First-principles data

According to r²SCAN+U, AcWO4 (space group C2/c) has a CBM effective mass of 1.50 m₀.
At the r²SCAN shifted to the HSE06 gap level, Li4Al3Ge3O12Br (space group P-43n) shows an optical absorption edge at 10 μm⁻¹ (direct transitions only) of 6.96 eV, a coefficient of direct absorption for 589 nm light of 0.00 per μm and an ideal solar cell efficiency for a 0.5 μm thick absorber with direct absorption only of 0.0 %.
At the r²SCAN+U level, Na4PuO4(OH)3·2H2O (space group P-1) shows a H 1s orbital occupancy per atom of 0.3 and a DOS-weighted average of E − E_VBM over occupied H 1s states of -5.72 eV.
According to r2SCAN, Li4AlRuO6 (space group C2) has a computed minimum direct band gap of 1.55 eV.
According to r²SCAN+U, CsCoRhF6 (space group Imma) has a total magnetic moment per atom of 0.0 μB per atom.
According to r2SCAN, Cs2RbFe(CN)6 (space group P21/c) has a cell volume per atom of 23 A^3/atom.
According to r2SCAN, Y3Cu4Zn4 (space group Immm) has a Cu–Zn nearest-neighbor distance of 2.43 Å and an Y–Cu nearest-neighbor distance of 3.00 Å.
At the r2SCAN level, LuPtGa (space group Pnma) shows a density of states at the Fermi level of 0.44 per eV per atom.
According to r2SCAN, Li8Sb2Po (space group Immm) has a closest Li–Li contact distance of 2.72 Å, a Li–Sb nearest-neighbor distance of 2.80 Å and a Li–Po nearest-neighbor distance of 2.88 Å.
According to r2SCAN, Mg2AlCr3S8 (space group R-3m) has an elastic stiffness constant C11 of 147 GPa, an elastic stiffness constant C12 of 64.7 GPa, an elastic stiffness constant C13 of 52.5 GPa, an elastic stiffness constant C33 of 157 GPa, an elastic stiffness constant C44 of 32.9 GPa and an elastic stiffness constant C14 of 13.4 GPa.
At the r2SCAN level, SrAgGe2O6 (space group C2/c) shows a ratio of bulk modulus to shear modulus of 3.60, a compressional wave velocity of 4.80 km s⁻¹, a transverse wave speed cT of 2.16 km s⁻¹, an average elastic wave velocity vm of 2.44 km s⁻¹, a Debye temperature (ΘD) of 293 K and a theoretical minimum κL of 0.82 W/m·K.
According to r2SCAN, MnAgAuAl (space group F-43m) has an ε′(633 nm) of -7.2 and an imaginary part of the dielectric function at 633 nm of 6.8.